{"compound": "amorphous SiO2 with 4.1 OH per nm²", "system": "surface O atom (bonded to H and Si, and to Mo of the adsorbate; donating an H bond to O; level with the adsorbate-free surface's top heavy atom) beside intact adsorbed MoOCl4, coverage 0.69 per nm²", "method": "r2SCAN on r2SCAN+rVV10 geometries", "remark": "one small patch, and a learned potential made the glass; the surface is metastable, as it has a lower form", "Q_Bader of O (ground state) [e]": -1.51, "net Bader charge of the core-ionized oxygen atom, core-hole charge included [e]": -0.90}
{"compound": "rutile SnO2", "space_group": "No. 136", "system": "Rh_Sn, q = -1", "method": "DFT-r2SCAN", "mean QTAIM charge q(O) of 2 atoms 2.0 Å from the centre of the defect [e]": -1.18, "mean QTAIM charge q(O) of 4 atoms 2.1 Å from the centre of the defect [e]": -1.19, "mean QTAIM charge q(Sn) of 2 atoms 3.2 Å from the centre of the defect [e]": 2.56, "mean QTAIM charge q(O) of 4 atoms 3.6 Å from the centre of the defect [e]": -1.29, "mean QTAIM charge q(Sn) of 3 atoms 3.7 Å from the centre of the defect [e]": 2.56}
{"compound": "rock-salt MgO", "system": "(N_O–v_O) defect complex, q = -1", "method": "DFT-r2SCAN", "remark": "leaves out electrons in basins with no nucleus", "mean QTAIM charge q(O) of 2 atoms 3.9 Å from the centre of the defect [e]": -1.69, "atoms-in-molecules (AIM) charge of one oxygen atom 4.5 Å from the defect's center [e]": -1.69}
{"compound": "rhombohedral perovskite LaAlO3", "system": "v_Al, q = -3", "method": "DFT-r2SCAN", "mean QTAIM charge q(O) of 6 atoms 2.1 Å from the centre of the defect [e]": -1.45, "mean QTAIM charge q(La) of 8 atoms 3.1 Å from the centre of the defect [e]": 2.13, "mean QTAIM charge q(Al) of 3 atoms 3.8 Å from the centre of the defect [e]": 2.51}
{"compound": "pristine surface of amorphous InGaZnO4", "system": "surface O atom (bonded to Ga and In, and to Ga of the adsorbate; 0.2 Å below the adsorbate-free surface's top heavy atom) beside reacted GaMe3 (split into C2H6Ga (on O) and CH3 (on Ga)), coverage 0.86 × 10¹⁴ cm⁻²", "method": "r2SCAN on r2SCAN+rVV10 geometries", "remark": "one small patch, and a learned potential made the glass; other products may be lower", "Q_Bader of O (ground state) [e]": -1.25, "net Bader charge of the core-ionized oxygen atom, core-hole charge included [e]": -0.77}
{"compound": "bare (0001) face of beta-Si3N4", "system": "O atom (bonded to O, and to Si of the surface) of intact adsorbed O2, coverage 0.67 × 10¹⁴ cm⁻²", "method": "r2SCAN on r2SCAN+rVV10 geometries", "remark": "the surface is metastable, as it has a lower form; at best metastable, as a reacted form is lower", "Q_Bader of O (ground state) [e]": -0.81}
{"compound": "diamond-cubic Ge", "system": "(S_Ge–O_i) defect complex, at the measured lattice, charge +2, atom: O with 2 Ge at 1.76 to 1.81 Å, part of the defect", "method": "DFT-r2SCAN", "QTAIM atomic charge of O in the ground state [e]": -1.21}
{"compound": "alpha-Al2O3", "space_group": "No. 167", "system": "Pt_i, charge 0, atom: O with 2 Al at 1.74 to 1.84 Å and 1 Pt at 1.91 Å, 1.9 Å from the defect", "method": "DFT-r2SCAN", "QTAIM atomic charge of O in the ground state [e]": -1.39, "change in O Bader charge relative to the perfect crystal [e]": 0.28}
{"compound": "monoclinic Ga2O3", "system": "(S_O–v_O) defect complex, defect charge 0, O site with CN = 3, host d(O–Ga) = 1.84–1.94 Å", "method": "DFT-r2SCAN", "atoms-in-molecules (AIM) charge of one oxygen atom 3.3 Å from the defect's center [e]": -1.30, "atoms-in-molecules (AIM) charge of one gallium atom 3.3 Å from the defect's center [e]": 1.87, "atoms-in-molecules (AIM) charge of one gallium atom 3.4 Å from the defect's center [e]": 1.89, "atoms-in-molecules (AIM) charge of one oxygen atom 3.7 Å from the defect's center [e]": -1.31, "mean QTAIM charge q(O) of 3 atoms 3.8 Å from the centre of the defect [e]": -1.30, "mean QTAIM charge q(O) of 2 atoms 3.9 Å from the centre of the defect [e]": -1.30}
{"compound": "Ru(0001)-(2×2) with 0.25 ML of O in hcp sites", "system": "surface O atom (bonded to 3 Ru, and to Mo of the adsorbate; 0.1 Å above the adsorbate-free surface's top heavy atom) beside intact adsorbed MoF6, coverage 0.99 × 10¹⁴ cm⁻²", "method": "r2SCAN on r2SCAN+rVV10 geometries", "remark": "partly dissociated, with a bond stretched by over 18%", "Q_Bader of O (ground state) [e]": -0.94, "net Bader charge of the core-ionized oxygen atom, core-hole charge included [e]": -0.69}
{"compound": "hydroxylated m-HfO2(-111) with terminal and bridging OH coverages of 2.3 and 2.3 nm⁻²", "system": "surface O atom (bonded to 3 Hf, and to Hf of the adsorbate; 1.3 Å below the adsorbate-free surface's top heavy atom) beside the adsorbed product of the step O-Hf(OMe)3* + H2O → O-Hf(OH)(OMe)2* + MeOH (earlier: Hf(OMe)4 monomer binds at O-H and loses OMe as MeOH), coverage 0.76 × 10¹⁴ cm⁻²", "method": "r2SCAN on r2SCAN+rVV10 geometries", "remark": "the product may have lower forms", "Q_Bader of O (ground state) [e]": -1.36, "net Bader charge of the core-ionized oxygen atom, core-hole charge included [e]": -0.82}
{"compound": "HfZrO4", "space_group": "No. 7", "system": "(Si_Hf–O_i) defect complex, orthorhombic (polar), alternately stacked (001) planes of Hf and Zr, defect charge -2, first site: O–Hf 2.04–2.13 Å (×2) and O–Zr 2.17 Å (×1), second site: O–Zr 2.03–2.16 Å (×2) and O–Hf 2.13 Å (×1)", "method": "DFT-r2SCAN", "atoms-in-molecules (AIM) charge of one oxygen atom 0.4 Å from the defect's center [e]": -1.48, "atoms-in-molecules (AIM) charge of one oxygen atom 2.2 Å from the defect's center [e]": -1.51, "atoms-in-molecules (AIM) charge of one hafnium atom 2.3 Å from the defect's center [e]": 2.67, "atoms-in-molecules (AIM) charge of one oxygen atom 2.4 Å from the defect's center [e]": -1.26, "net Bader charge of one oxygen atom located 2.5 Å from the center of the defect, for the lower-valued of 2 kinds of site there [e]": -1.52, "partial charge q from Bader analysis of one O atom 2.5 Å away from the defect center, the higher in signed value of 2 types there [e]": -1.27}
{"compound": "monoclinic HfO2(010) between Mo(110) electrodes with 5.6 more O per nm²", "system": "O atom (bonded to 1 Mo at 2.02 Å and 2 Hf at 2.04 to 2.05 Å; 1.9 Å into the monoclinic HfO2(010) from the electrode's outer plane) in a stack", "method": "DFT-r2SCAN", "remark": "one small model of the interface", "topological (Bader) charge of O in the ground state [e]": -1.29, "number of electrons gained by the core-ionized atom in bands within ~1 eV of EF": -0.02}
{"compound": "clean NiAl(110) slab", "system": "O atom (bonded to H and O, and to Al of the surface) of intact adsorbed H2O2, coverage 1.08 × 10¹⁴ cm⁻²", "method": "r2SCAN on r2SCAN+rVV10 geometries", "remark": "at best metastable, as a reacted form is lower", "Q_Bader of O (ground state) [e]": -0.84, "net Bader charge of the core-ionized oxygen atom, core-hole charge included [e]": -0.70, "change in adsorbate Bader electron population from the ground state to the core-hole state (overestimates electron transfer)": 0.80}
{"compound": "hydroxylated monoclinic ZrO2(-111) surface (4.5 bridging OH/nm²)", "system": "O atom (in C5H7O2; bonded to C, and to 2 Zr of the surface) of reacted acetylacetone (enol) (split into C5H7O2 (on Zr) and H (on O)), coverage 0.75 × 10¹⁴ cm⁻²", "method": "r2SCAN on r2SCAN+rVV10 geometries", "remark": "other products may be lower", "Q_Bader of O (ground state) [e]": -1.27, "net Bader charge of the core-ionized oxygen atom, core-hole charge included [e]": -0.77, "change in adsorbate Bader electron population from the ground state to the core-hole state (overestimates electron transfer)": 0.19}
{"compound": "hexagonal La2O3", "space_group": "P-3m1", "system": "Al on La's site, charge 0, atom: O with 5 La at 2.40 to 2.84 Å, 3.6 Å from the defect", "method": "DFT-r2SCAN", "QTAIM atomic charge of O in the ground state [e]": -1.41, "change in O Bader charge relative to the perfect crystal [e]": 0.03}
{"compound": "H:Si0.5Ge0.5(100)-(2×1) with both atoms of every dimer singly H-terminated", "system": "O atom (in C2H2F3O2; bonded to C, and to Si of the surface) of reacted CF3COOH (turned into C2H2F3O2 (with H from the slab, on Si)), coverage 0.82 × 10¹⁴ cm⁻²", "method": "r2SCAN on r2SCAN+rVV10 geometries", "remark": "one random arrangement of the alloy; other products may be lower", "Q_Bader of O (ground state) [e]": -1.39, "net Bader charge of the core-ionized oxygen atom, core-hole charge included [e]": -0.81, "change in adsorbate Bader electron population from the ground state to the core-hole state (overestimates electron transfer)": 0.21}
{"compound": "anatase (TiO2)", "system": "(F_O–N_O) defect complex, q = 0", "method": "DFT-r2SCAN", "atoms-in-molecules (AIM) charge of one oxygen atom 4.8 Å from the defect's center [e]": -1.15, "atoms-in-molecules (AIM) charge of one oxygen atom 4.9 Å from the defect's center [e]": -1.16}
{"compound": "hydroxylated bixbyite In2O3(111) surface with 3.4 bridging OH groups per nm²", "system": "surface O atom (bonded to H and 3 In; donating an H bond to S; 0.9 Å below the adsorbate-free surface's top heavy atom) beside reacted EtSH (split into C2H5S (on In) and H (on O)), coverage 0.56 × 10¹⁴ cm⁻²", "method": "r2SCAN on r2SCAN+rVV10 geometries", "remark": "other products may be lower", "Q_Bader of O (ground state) [e]": -1.33, "net Bader charge of the core-ionized oxygen atom, core-hole charge included [e]": -0.88}
{"compound": "monoclinic ZrO2(010) slab contacted on both sides by TiN(001), with a surplus of 5.5 O atoms nm⁻²", "system": "O atom (bonded to 1 Ti at 1.77 Å and 1 Zr at 1.99 Å with an angle of 143°; 3.9 Å from the defect's centre; 1.8 Å into the monoclinic ZrO2(010) from the electrode's outer plane) at Al on Zr's site (3.4 Å into the monoclinic ZrO2(010) from the electrode's outer plane) in a stack", "method": "DFT-r2SCAN", "remark": "one small model of the interface; includes a wider rearrangement of the stack; atoms move off their sites", "topological (Bader) charge of O in the ground state [e]": -1.14, "number of electrons gained by the core-ionized atom in bands within ~1 eV of EF": 0.00}
{"compound": "distorted, bare (100) slab of cubic TaN", "system": "O atom (bonded to Ta of the surface; one of 2 alike) of reacted O2 (split into 2 × O (on Ta)), coverage 0.65 × 10¹⁴ cm⁻²", "method": "r2SCAN on r2SCAN+rVV10 geometries", "remark": "the thin slab distorts; the surface is metastable, as it has a lower form; other products may be lower", "Q_Bader of O (ground state) [e]": -0.94, "net Bader charge of the core-ionized oxygen atom, core-hole charge included [e]": -0.62, "change in adsorbate Bader electron population from the ground state to the core-hole state (overestimates electron transfer)": 0.69}
{"compound": "4H-SiC(0001), with one OH on each top Si atom", "system": "surface O atom (bonded to H and Si, and to Hf of the adsorbate; donating an H bond to O; level with the adsorbate-free surface's top heavy atom; one of 2 alike) beside the adsorbed product of the step O-H* + Hf(NMe2)4 → O-Hf(NMe2)3* + HNMe2, coverage 1.02 per nm²", "method": "r2SCAN on r2SCAN+rVV10 geometries", "remark": "an idealized termination; the product may have lower forms", "Q_Bader of O (ground state) [e]": -1.50, "net Bader charge of the core-ionized oxygen atom, core-hole charge included [e]": -0.94, "initial-state O 1s CLS range over like atoms (max − min) [eV]": 0.17}
{"compound": "clean (001) face of TiSi2 in the C54 structure", "system": "O atom (bonded to Ru, and to Si and Ti of the surface; one of 2 alike) of intact adsorbed RuO4, coverage 0.64 × 10¹⁴ cm⁻²", "method": "r2SCAN on r2SCAN+rVV10 geometries", "remark": "the thin slab distorts; the surface is metastable, as it has a lower form; partly dissociated, with a bond stretched by over 18%; at best metastable, as a reacted form is lower; a bond of the surface opens", "Q_Bader of O (ground state) [e]": -1.38, "net Bader charge of the core-ionized oxygen atom, core-hole charge included [e]": -0.89, "change in adsorbate Bader electron population from the ground state to the core-hole state (overestimates electron transfer)": 0.61, "initial-state O 1s CLS range over like atoms (max − min) [eV]": 0.20}
{"compound": "Ta2N", "space_group": "P-31m", "system": "O migration by the interstitial mechanism, at the highest saddle for diffusion within the (001) plane, O next to 4 Ta", "method": "DFT-r2SCAN", "Bader charge on O [e]": -1.32, "oxygen atomic volume V from Bader partitioning [Å³]": 9.6}